Computed values

* hexagonal LaCuSi (P6_3/mmc): MACE-MPA-0 (machine-learned potential) bulk elastic modulus 64 GPa
* zinc-blende ZnSe (F-43m): PET-MAD-S 1.6 (machine-learned potential) bulk elastic modulus 61 GPa [measured: bulk modulus 62 GPa (zincblende, ultrasonic)]
* orthorhombic Li2Au2SeS (Amm2), (1+1) SL: PET-OMAD-S (machine-learned potential) bulk elastic modulus 27 GPa
* LaSc3As2P2 (Cmm2), 2 + 2 superlattice: MACE-MPA-0 (machine-learned potential) bulk elastic modulus 83 GPa
* orthorhombic SiS2 (Ibam): PET-OMAD-S+D3(BJ) (machine-learned potential) (remark: doubtful: it relaxed to a cell whose proportions differ from the given one's by over 8%) bulk elastic modulus 20 GPa
* Cd2SeS (P3m1), 3 + 3 superlattice: HSE06 bulk elastic modulus 55 GPa
* rhombohedral AuIn4Sb (R-3m): PET-OMat-S (machine-learned potential) bulk elastic modulus 40 GPa
* hexagonal HfZrB4 (P6/mmm), (2+2) SL: r2SCAN bulk elastic modulus 250 GPa
* monoclinic Mg2CoRhGa3 (Cm), (1+1) SL: PET-OMat-S (machine-learned potential) bulk elastic modulus 81 GPa
* HgGeSb2 (I-42d): SevenNet-l3i5 (machine-learned potential) bulk elastic modulus 35 GPa
* Zr4CoRh (P4/nmm), 2 + 2 superlattice: MACE-MPA-0 (machine-learned potential) bulk elastic modulus 143 GPa
* LaCeCu2Si2 (P-6m2), 2 + 2 superlattice: MACE-MPA-0 (machine-learned potential) bulk elastic modulus 69 GPa
* tetragonal TaNb2WGa2 (P4mm), (1+1) SL: PET-OMat-S (machine-learned potential) bulk elastic modulus 176 GPa
* trigonal Na2SrS2 (P-3m1): PET-OMat-S (machine-learned potential) bulk elastic modulus 36 GPa
* BaSrSe4Te2 (P21), 2 + 2 superlattice: MACE-MPA-0 (machine-learned potential) bulk elastic modulus 29 GPa
* monoclinic Ti2HfTaC2N2 (C2/m), (2+2) SL: PET-OMAD-S (machine-learned potential) bulk elastic modulus 263 GPa
* hexagonal Pd2Te (P6_3/mmc): PBEsol bulk elastic modulus 131 GPa
* orthorhombic LaAuInGa2 (Imm2): PET-MAD-S 1.6 (machine-learned potential) bulk elastic modulus 84 GPa
* Ti2Pd3Pt3 (R-3m), 1 + 1 superlattice: EAM (force field) bulk elastic modulus 199 GPa
* monoclinic CoIr2PdSi2Ge2 (Pm), (1+1) SL: SevenNet-l3i5 (machine-learned potential) bulk elastic modulus 153 GPa
* tetragonal MgHf2In (P4/mmm): PET-OMAD-S (machine-learned potential) bulk elastic modulus 84 GPa
* orthorhombic TlRbLi2TeSe (Pmm2), (3+3) SL: MACE-MPA-0 (machine-learned potential) bulk elastic modulus 17 GPa
* LiCuSiS3 (P1), 1 + 1 superlattice: SevenNet-0 (machine-learned potential) bulk elastic modulus 50 GPa
* orthorhombic TiSnS4 (P222_1), (2+2) SL: PET-OMat-S (machine-learned potential) bulk elastic modulus 10 GPa